Calculations on a regular Si-Si bond near the interface of Si4O5N2 on Si(001) (1.0 Å into the Si from interface 1, total charge 0, reaction: among the atoms of Si-Si + HCl, a step that breaks Si-Si and Cl-H and forms Si-H, Si-Cl and Si-H) with HSE06 + transition-state theory with a kT/h prefactor (remark: one path at one site in one model; a more direct path may be much lower; not checked against measurements) yield a common logarithm of the forward rate coefficient in s⁻¹, with zero-point correction, at 125 °C of -1.6, a common logarithm of the forward rate coefficient in s⁻¹, with zero-point correction, at 400 °C of 4.6, a log10 k_−1 (k_−1 in s⁻¹, reverse step, ZPE-corrected) at 125 °C of 2.6 and a log10 k_−1 (k_−1 in s⁻¹, reverse step, ZPE-corrected) at 400 °C of 7.1.

Calculations on the reaction B-N + NH3 → B-NH2 + H-N of one molecule with one B-N bond in non-crystalline sp² BN (at one 1.51 Å bond picked for a low transition state and for a low product, with the attacked B bonded to 3 N, and the leaving N to 3 B at angles of 105° and 135° to the bond, with the molecule beside it, before it reacts) with r²SCAN+rVV10 (remark: the glass is a bond-switching model; the molecule is no longer intact at the start) yield a B–N distance (attacked atom to leaving atom) of 3.06 angstrom, a distance from the molecule-derived N to the attacked B site of 1.52 angstrom, a distance of the transferred hydrogen atom from the molecule's nitrogen atom of 1.03 angstrom and a distance between the leaving-group nitrogen and the transferring hydrogen of 3.70 angstrom.

With RPBE on rescaled PBEsol geometries, we obtain for the close-packed steps (A and B in turn) on the (0001) surface of cobalt metal in No. 194 (unreconstructed monolayer-high steps modeled by a (011̄8) vicinal slab with 8.5 Å terraces, mean value for the two steps that alternate) (remark: the same calculation in r2SCAN+rVV10 missed its lab check) a formation energy per step-edge period of 389 meV and a formation energy per unit length of step edge of 154.5 meV/Å.

Calculations on wurtzite-structure GaN containing 12.5 at.% zinc and 12.5 at.% zirconium relative to total cations (single-domain, fully relaxed Ga₃₆Zn₆Zr₆N₄₈ supercell, one special quasi-random structure) with DFT-PBEsol (remark: not checked against measurements) yield an elastic stiffness coefficient c11 (Voigt notation) of 293 GPa, an elastic stiffness coefficient c12 (Voigt notation) of 132 GPa, an elastic stiffness coefficient c13 (Voigt notation) of 110 GPa, an elastic stiffness coefficient c33 (Voigt notation) of 266 GPa and an elastic stiffness coefficient c44 (Voigt notation) of 75 GPa.

Calculations on a substitutional S atom (S_Ge) in α-germanium with DFT-HSE06 (remark: a charge may not be stable; this method missed its lab check) yield a most positive thermodynamically stable charge state of 2 e.

With r²SCAN+rVV10, we obtain for tetragonal P42/nmc ZrO₂ with Si substituting 6.25% of the cations (polar-phase (001) in-plane lattice, ε_∥ = -3%, this phase in its lowest-energy epitaxial orientation, single quasirandom Zr₃₀Si₂O₆₄ supercell) (remark: the tetragonal cell is distorted, and is tetragonal only on average) an effective number of nearest neighbors of Si of 4.0, a mean bond length of silicon atoms of 1.661 angstrom, an effective number of nearest neighbors of Zr of 6.4, a mean bond length of zirconium atoms of 2.127 angstrom, an effective number of nearest neighbors of O of 3.0 and a mean bond length of oxygen atoms of 2.069 angstrom.

With DFT-PBEsol, we obtain for antisite disorder in IrAl in Pm-3m (long-range order parameter 0.91, where 1 is ordered and 0 random) (remark: a cell changed shape, which a film might not allow) a typical Al–Al NN distance of 2.89 angstrom, a typical separation of Al from its nearest Ir neighbour of 2.54 angstrom and a typical Ir–Ir NN distance of 2.93 angstrom.

With LAK on r²SCAN geometries, we obtain for an In atom (bonded to 5 O; to 6 O without the defect; 2.69 Å from the defect) at an O vacancy (charge +2; the missing O was bonded to 2 In and 2 Ga; nearest metals Ga at 2.2 Å, In at 2.6 Å, In at 2.7 Å, Ga at 2.7 Å and Ga at 3.4 Å) in In-Ga-O in the amorphous phase (In:Ga at. ratio 2:1) (remark: such values missed their lab check, which had only other elements; a learned potential made the glass) a ¹¹⁵In quadrupole coupling C_Q (eQV_zz/h) of -185 MHz.